Computed values

Task: estimate the DFT (LDA) result for ordered Mg₀.₁₂₅Cd₀.₅Hg₀.₃₇₅Te [P3m1, No. 156] (remark: doubtful: it includes the strain energy of another functional's geometry).
Answer: ΔE_f -0.31 eV/atom

Q: What does revTPSS give for Rb₂YGaBr₆ [R3̄, No. 148] (remark: doubtful: it includes the strain energy of another functional's geometry)?
A: The ΔE_f is -1.70 eV/atom.